Q: What does r2SCAN ΔSCF on HSE06 geometries give for a Ge atom (bonded to 1 O at 1.82 Å and 2 Ge at 2.44 to 2.47 Å; 2.0 Å from the defect's centre; 0.8 Å into the Ge from the interface) at interstitial H (charge -1; 1.0 Å into the amorphous GeO2 from the interface) in a stack of GeO2/Ge(001) stack (remark: atoms' shifts narrowly missed their lab check; one small model of the interface; includes a wider rearrangement of the stack; atoms move off their sites; the H stays a proton, with its electrons on the stack's own atoms)?
A: The defect-induced shift in the Ge 2p binding energy of the same atom is -1.67 eV.